Computed values

PBE+U run on rhombohedral Cs₄Mg₃MnF₁₂ (R3̄m) finished: largest spin moment on one atom = 4.690 μB
HSE run on trigonal Gd₂O₂Se (P3̄m1), +1.5% strain along [0001], no Poisson relaxation finished: largest spin moment on one atom = 6.875 μB
GGA-PBE run on orthorhombic Y₃Rh₂Ni₂Ge₄ (Immm) finished: largest spin moment on one atom = 0.000 μB
GGA-PBE run on EuSnO2Cl2 (P4mm) finished: largest spin moment on one atom = 6.594 μB
PBE+U run on monoclinic LiNiTaO₄ (C2) finished: largest spin moment on one atom = 1.820 μB
HSE run on MnNiCl4 (Cmmm), +2.25% shear strain between [001] and [010] finished: largest spin moment on one atom = 4.528 μB
r²SCAN run on monoclinic LiSrMnF₆ (Cc) finished: largest spin moment on one atom = 3.740 μB
r²SCAN run on tetragonal BaY₂Ni₂O₇ (I4/mmm) finished: largest spin moment on one atom = 1.060 μB
r²SCAN run on Sr2MnFe2O6 (C2/m) finished: largest spin moment on one atom = 3.910 μB
LAK run on tetragonal SrCaFe₂O₆ (P4/mmm) finished: largest spin moment on one atom = 3.502 μB
r²SCAN+rVV10 run on rhombohedral NiPtF₆ (R3̄) finished: largest spin moment on one atom = 1.706 μB
GGA-PBE run on orthorhombic Sc₂PtNi₂Si₂ (Pbam) finished: largest spin moment on one atom = 0.000 μB
GGA-PBE run on Co2TiWO8 (Amm2) (remark: not the ground state) finished: largest spin moment on one atom = 2.657 μB
GGA-PBE run on Sr4Fe5P5 (Cmcm) finished: largest spin moment on one atom = 2.500 μB
PBEsol+U run on rhombohedral CdFeC₂O₆ (R3̄) finished: largest spin moment on one atom = 3.779 μB
GGA-PBEsol run on tetragonal SmAsO₄ (I4₁/a), ε_[100] = -1.2%, uniaxial finished: largest spin moment on one atom = 4.960 μB, energy relative to the unstrained cell = 0.268 meV/atom, uniaxial stress, positive in tension = -1.282 GPa